{"formula": "wurtzite-structure AlN containing 16.7 at.% magnesium and 8.33 at.% tantalum relative to total cations", "case": "(0001) growth plane, -3% biaxial strain, one quasi-random Al36Mg8Ta4N48 simulation cell, free of domain walls", "xc": "r2SCAN", "remark": "not checked against measurements", "elastic stiffness constant C11 [GPa]": 384, "elastic stiffness constant C12 [GPa]": 168, "elastic stiffness constant C13 [GPa]": 115, "elastic stiffness constant C33 [GPa]": 368, "elastic stiffness constant C44 [GPa]": 89}